{"formula": "Bi2K3O2F5", "sg": "Cmcm", "case": "non-spin-polarized", "xc": "r2SCAN", "density ρ [g cm⁻³]": 5.41, "cohesive energy per atom [eV/atom]": 3.86}
{"formula": "CaMgCo2O6 (calcium magnesium cobalt oxide)", "sg": "C2/c", "xc": "r2SCAN", "density ρ [g cm⁻³]": 3.86, "formation energy with respect to competing phases [meV atom⁻¹]": 103, "cohesive energy per atom [eV/atom]": 4.90}
{"formula": "CrMnSbO6", "sg": "P-42_1m", "xc": "r2SCAN+U", "density ρ [g cm⁻³]": 5.80, "formation energy with respect to competing phases [meV atom⁻¹]": 16, "DOS(EF) [per eV per atom]": 0.21}
{"formula": "PtRhTe3 (platinum rhodium telluride)", "sg": "R-3m", "xc": "r2SCAN+rVV10", "density ρ [g cm⁻³]": 9.60, "formation energy with respect to competing phases [meV atom⁻¹]": 29, "cohesive energy per atom [eV/atom]": 4.30, "DOS(EF) [per eV per atom]": 0.51}
{"formula": "CsIr2SnAs (cesium iridium tin arsenide)", "sg": "I4mm", "xc": "r2SCAN", "density ρ [g cm⁻³]": 8.86, "formation energy with respect to competing phases [meV atom⁻¹]": -4, "cohesive energy per atom [eV/atom]": 4.63, "DOS(EF) [per eV per atom]": 0.20}
{"formula": "Ni6K3Ge2P4", "sg": "Cm", "xc": "r2SCAN", "density ρ [g cm⁻³]": 4.15, "cohesive energy per atom [eV/atom]": 3.93, "DOS(EF) [per eV per atom]": 0.304}
{"formula": "U2Co3Si (uranium cobalt silicide)", "sg": "P6_3/mmc", "xc": "r2SCAN", "density ρ [g cm⁻³]": 13.39, "formation energy with respect to competing phases [meV atom⁻¹]": -60, "cohesive energy per atom [eV/atom]": 5.35, "DOS(EF) [per eV per atom]": 0.83}
{"formula": "Co2ZnGa4Ge (cobalt zinc gallium germanide)", "sg": "C2/m", "xc": "r2SCAN", "density ρ [g cm⁻³]": 7.32, "cohesive energy per atom [eV/atom]": 3.39, "DOS(EF) [per eV per atom]": 0.22}
{"formula": "CuPt-ordered AlGaAs2", "sg": "R3m", "xc": "r2SCAN", "density ρ [g cm⁻³]": 4.48, "formation energy with respect to competing phases [meV atom⁻¹]": 3, "cohesive energy per atom [eV/atom]": 3.58}
{"formula": "beta-cadmium indium selenide", "sg": "I-4", "xc": "r2SCAN+rVV10", "density ρ [g cm⁻³]": 5.46, "formation energy with respect to competing phases [meV atom⁻¹]": -25, "cohesive energy per atom [eV/atom]": 3.20, "experiment": "density = 5.54 g/cm³ (β)"}
{"formula": "CsRa2Br5", "sg": "I4/mcm", "xc": "r2SCAN+rVV10", "density ρ [g cm⁻³]": 5.34, "formation energy with respect to competing phases [meV atom⁻¹]": 33, "cohesive energy per atom [eV/atom]": 3.81}
{"formula": "KTcF6 (potassium technetium fluoride)", "sg": "R-3", "xc": "r2SCAN", "density ρ [g cm⁻³]": 3.57, "formation energy with respect to competing phases [meV atom⁻¹]": -44, "cohesive energy per atom [eV/atom]": 4.15}
{"formula": "K2CrBr4 (potassium chromium bromide)", "sg": "C2/m", "xc": "r2SCAN+rVV10", "density ρ [g cm⁻³]": 2.94, "formation energy with respect to competing phases [meV atom⁻¹]": 43, "cohesive energy per atom [eV/atom]": 3.16}
{"formula": "KCuZrS3", "sg": "Cmcm", "xc": "r2SCAN", "density ρ [g cm⁻³]": 3.71, "cohesive energy per atom [eV/atom]": 4.70}
{"formula": "BaMnF4", "sg": "Cmc21", "xc": "PBE", "density ρ [g cm⁻³]": 4.49, "formation energy with respect to competing phases [meV atom⁻¹]": 2, "cohesive energy per atom [eV/atom]": 4.85, "experiment": "density = 4.634 g/cm³ (X-ray density)"}
{"formula": "cubic cesium lead fluoride", "sg": "Pm-3m", "xc": "r2SCAN+rVV10", "density ρ [g cm⁻³]": 5.96, "formation energy with respect to competing phases [meV atom⁻¹]": 22, "cohesive energy per atom [eV/atom]": 4.03, "experiment": "density = 6 g/cm³"}